Calculated properties

crystal, symmetry, theory, result
Cu24P8TeSe16S15, No. 1, r²SCANh, calculated band gap in the presence of spin-orbit coupling 1.52 eV; ρ 4.98 g/cc; decomposition energy (negative if stable) 23 meV/atom
Bi16Sc15InO48, R3, r²SCANh, calculated band gap in the presence of spin-orbit coupling 3.89 eV; ρ 7.36 g/cc; decomposition energy (negative if stable) 32 meV/atom
Ga31SbO48, P1, r²SCANh, calculated band gap in the presence of spin-orbit coupling 1.92 eV; ρ 6.71 g/cc; decomposition energy (negative if stable) 110 meV/atom
Ag16Mg8Ga7AlF56, C2/m, HSE06 hybrid DFT, calculated band gap in the presence of spin-orbit coupling 3.76 eV
Ga7Mg16Ag8SbTe32, No. 121, HSEsol, calculated band gap in the presence of spin-orbit coupling 1.31 eV; ρ 4.86 g/cc; decomposition energy (negative if stable) 27 meV/atom
Nb36MgSr5O96, No. 5, HSE06 hybrid DFT, calculated band gap in the presence of spin-orbit coupling 3.39 eV
Ag4Ta7PF48, No. 1, HSE06 hybrid DFT, calculated band gap in the presence of spin-orbit coupling 3.06 eV
Mg8Hg4CdZn3S16, I-4m2, r²SCANh, calculated band gap in the presence of spin-orbit coupling 2.73 eV; ρ 4.13 g/cc; decomposition energy (negative if stable) 29 meV/atom